Q: What does r²SCAN+rVV10 give for a free-standing (010) slab of nonpolar orthorhombic (Pbcn) Hf0.5Zr0.5O2 with 6 cation layers (orientation given in the axes of a 4.9 × 5.7 × 5.2 Å cell, Hf planes alternating with Zr planes, both faces clean) (remark: not checked against measurements; it may have no barrier to the lower form; only metastable)?
A: The E_surf (mean of both faces) is 1.63 J m-2, the excess energy over the monoclinic bulk crystal (space group P21/c) is 568.0 meV per cation, the E_rel with respect to the lowest minimum located for this film is 22 meV per cation and the absolute value of the vacuum-level discontinuity across the film is 0.32 eV.

Task: estimate the one-shot HSE06 on r²SCAN+rVV10 orbitals and geometries result for a free-standing (001) slab of tetragonal (P42/nmc) HfO2 with 8 cation layers (2 oxygen per 25 Å² of each face exchanged for 2 fluorine apiece, indices for lattice parameters 3.6, 3.6 and 5.2 Å) (remark: not checked against measurements; it may have no barrier to the lower form; only metastable).
Answer: E_surf (mean of both faces, relative to the crystal and free HF and H2O at 0 K) -0.76 J m-2, formation energy relative to bulk monoclinic P21/c and gas-phase HF and H2O at 0 K 4.1 meV per cation, surface reaction energy for HF on the bare film, per O swapped for 2 F with H2O eliminated (negative if downhill) -1.665 eV and ΔIP vs. bare film (bulk VBM reference, mean of both surfaces) 0.43 eV